amorphous In-Ga-Zn oxide (In:Ga:Zn = 3:2:1), O atom (bonded to 2 In, 1 Ga and 1 Zn; 3.39 Å from the defect) at interstitial H (charge +1; as a hydroxyl; nearest metals Ga at 2.4 Å, In at 2.5 Å, In at 2.8 Å, In at 2.9 Å and In at 3.0 Å) | HSE06 on r2SCAN geometries (remark: such values missed their lab check; a learned potential made the glass) | ¹⁷O quadrupole coupling C_Q (eQV_zz/h) -2.55 MHz
amorphous In-Ga-Zn-O (In:Ga:Zn = 1:4:1), O atom (bonded to 3 In; 2.72 Å from the defect) at an O vacancy holding one H (charge -1; as H on metal; the missing O was bonded to 3 Ga; nearest metals Ga at 1.7 Å, Ga at 1.7 Å, Ga at 1.7 Å, Ga at 3.5 Å and Ga at 3.7 Å) | HSE06 on r2SCAN geometries (remark: such values missed their lab check; a learned potential made the glass; metals trap two of the electrons, and in HSE06 such forms are almost never as stable as charge +1) | ¹⁷O quadrupole coupling C_Q (eQV_zz/h) 6.07 MHz